Simulation summary

Compound; Space group; Case; experimental value; Method; Remark; Result
BaLa2MnS5; I4/mcm; lanthanum-site lutetium (Lu_La), site fraction 1/8; -; DFT (PBEsol); not the ground state; "theoretical widest gap near the Fermi level 0.211 eV; theoretical gap between filled and empty levels 0.211 eV"
ScVCr2O6; R3; neutral chromium antisite on the scandium site (Cr_Sc), periodic cell with 40 atoms; -; HSE06 hybrid DFT; -; "theoretical widest gap near the Fermi level 2.866 eV; theoretical gap between filled and empty levels 2.866 eV; net spin moment of the cell 13 μB; largest spin moment on one atom 2.619 μB"
SrBi2O6; P63/mcm; neutral bismuth vacancy (V_Bi), periodic cell with 36 atoms; undoped SrBi2O6 (P-31m): optical gap = 2.0 eV (diffuse reflectance); sX-LDA; doubtful; theoretical widest gap near the Fermi level 1.371 eV
Ra2YOsO6; Fm-3m; -; -; PBE0-1/3; not the ground state; "theoretical widest gap near the Fermi level 3.449 eV; theoretical gap between filled and empty levels 3.449 eV; largest spin moment on one atom 1.721 μB"